1. reaction Rh(MeCp)* → Rh* + (MeCp)* on Rh(100): optB88-vdW//rev-vdW-DF2 (remark: this method puts whole depositions too far uphill; a ligand is bound by another atom than usual; an adsorbate's ring lies on the surface, and has nearly left its metal) energy change of the surface reaction, each species adsorbed on its own -0.19 eV
2. reaction Zr(CH3)2Cp2* → Zr(CH3)2(Cp)* + (Cp)* on Al-terminated D023-ZrAl3(110): r2SCAN+rVV10//rev-vdW-DF2 (remark: this method puts whole depositions too far uphill) energy change of the surface reaction, each species adsorbed on its own -0.76 eV
3. the reaction CH3CH2CH2C* → CH3CH2CHC* + H* on Al/Cu-terminated θ-CuAl2(101): RPBE//rev-vdW-DF2 (remark: not checked against measurements) energy change of the surface reaction, each species adsorbed on its own 0.06 eV
4. diamond(100)-2×1 with two H per surface dimer, one on each atom, etch step (*C)2(*CH)CH + I(g) → (*C)2(*CH)C• + HI(g) (I• taking H), surface area of 1.01 nm² per cell: HSE06-D3(BJ)//r2SCAN+rVV10 (remark: not checked against measurements; without the halogen atom's spin-orbit coupling) reaction energy from the separated reactants to the separated products 1.26 eV
5. the reaction CH3NC(CH3)N* → CH3CNCH3* + N* on Sc/Si-terminated ScSi(010) (axes c < a < b): optB88-vdW//rev-vdW-DF2 (remark: not checked against measurements) energy change of the surface reaction, each species adsorbed on its own 0.50 eV
6. reaction Ti(CH3CH(CH3)O)4* → Ti(CH3CH(CH3)O)3* + CH3CH(CH3)O* on Si/Ti-terminated C54-TiSi2(131) (axes a < b < c): RPBE//rev-vdW-DF2 (remark: this method puts whole depositions too far uphill) energy change of the surface reaction, each species adsorbed on its own -1.82 eV
7. reaction Ti(N(CH3)2)3(Cp)* → Ti(cyclo[CCHCHCHCH])(N(CH3)2)3* + H* on N/Ti-terminated TiN(100): optB88-vdW//rev-vdW-DF2 (remark: this method puts whole depositions too far uphill) energy change of the surface reaction, each species adsorbed on its own -0.63 eV
8. reaction Ru(tmm)(CO)* → Ru(CO)* + tmm* on Al/Ru-terminated RuAl(110), tmm: trimethylenemethane: RPBE//rev-vdW-DF2 (remark: this method puts whole depositions too far uphill) energy change of the surface reaction, each species adsorbed on its own 0.72 eV